Within transition-state theory on HSE06-D3(BJ)//r²SCAN+rVV10, the reaction Mo(CO)5* + H2 → Mo(CO)5(H2) (which leaves the surface) on a-SiO2 (4.1 OH nm⁻²) with adsorbed Mo(CO)5 formed from Mo(CO)6 by release of CO (A = 1.45 nm², P = 10 Pa) (remark: not checked against measurements; one patch of a glass that a learned potential made; the slab has a lower form) is found to have a log10 of the net rate per site in s⁻¹, ignoring competing reactions (150 °C) of -1.3, a log10 of the net rate per site in s⁻¹, ignoring competing reactions (250 °C) of 0.5, a log10 of the net rate per site in s⁻¹, ignoring competing reactions (350 °C) of 1.3 and a log10 of the net rate per site in s⁻¹, ignoring competing reactions (450 °C) of 1.8.

Within DFT-r2SCAN, Al on Ga's site next to interstitial O in InGaZnO4 (P2/m) (Ga and Zn ordered in rows, charge 0, on the O site with 1 Ga at 1.94 Å and 3 In at 2.21 to 2.23 Å) is found to have a Bader charge of O (one atom 4.4 Å from the defect's centre) of -1.30 e.

Within optB88-vdW//rev-vdW-DF2, HF adsorbed on Ru(0001) precovered with 5.9 I per nm² (1.02 nm² cell) (remark: the same calculation in rev-vdW-DF2 missed its lab check on clean surfaces) is found to have an adsorption energy (negative if bound) of -0.36 eV and a change in adsorption energy from the clean surface (positive if weaker) of -0.13 eV.

Within PBE0-D3(BJ)//ωB97X-D3(BJ), the gas-phase dissociative electron attachment e⁻ + Ir(SiH3)(CO)3 → Ir(CO)3⁻ + SiH3 (remark: not checked against measurements) is found to have a thermochemical threshold energy at 0 K of 0.49 eV.